DFT results

When Ti4MoCo3 (P4/mmm) is calculated with HSE06, the lowest optical phonon at the zone centre (negative if imaginary) is 75.07 cm⁻¹.

We ran LDA on Cu4SnAs10 (R3m) (on the lattice of Cu4SnP10) and found that its density of states within about 0.4 eV of the Fermi level is 0.166 states/eV per atom.

When Ga2Si2O7 (C2/m) is calculated with r2SCAN, the mean electron mass is 0.40 m_e.

We ran r2SCAN on Mg2Au3Zn3 (Amm2) (on the lattice of Mg2Ir3Zn3) and found that its density of states within about 0.2 eV of the Fermi level is 0.209 states/eV per atom.

We ran PBEsol on TiVGe2Si2 (C2) and found that its volume is 14.0 Å³/atom.

We ran HISS+SOC on BaZnOSe (P3m1) and found that its bulk modulus is 59 GPa.

We ran HISS on ordered PbSe0.8Te0.2 (R-3m) (at 4 GPa) and found that its calculated smallest direct gap is 0.702 eV.

When antiperovskite Ba3SnO (Pm-3m) is calculated with LDA, the energy of formation is -1.61 eV/atom.